## α-cristobalite SiO2(101) with 4.9 Si-CH3 per nm², recoil ejection of Si(CH3) from the surface, centre-of-mass kick of 27.35 eV on Si(CH3) along the outward normal, anchored by 3 Si-O bonds, Si 2.42 Å under the highest atom, 1.63 nm² cell, 0 K, one trajectory, fragment defined as the kicked atoms plus attached ligands, excluding any that came off
r2SCAN molecular dynamics results
elevation gain of the departing fragment at 4.89 fs: 0.53 Å
elevation gain of the departing fragment at 9.84 fs: 1.02 Å
elevation gain of the departing fragment at 15.82 fs: 1.52 Å
elevation gain of the departing fragment at 23.05 fs: 2.02 Å
elevation gain of the departing fragment at 31.38 fs: 2.51 Å
elevation gain of the departing fragment at 220.41 fs: 3.00 Å

## rearranged form of bare monoclinic HfO2(001), recoil ejection of Hf from the surface, kick along the outward normal to the Hf atom, which has 5 Hf-O bonds to the surface and lies 0.92 Å below the highest atom, 1.06 nm² cell at 0 K, one trajectory after a recoil of 15.09 eV, the departing fragment being the kicked atoms with any ligands that hung on them, less any that have broken away
r2SCAN molecular dynamics results
remark: may be off, as the trajectory didn't conserve energy well
elevation gain of the departing fragment at 136.87 fs: 3.54 Å
elevation gain of the departing fragment at 174.1 fs: 4.03 Å
elevation gain of the departing fragment at 217.67 fs: 4.53 Å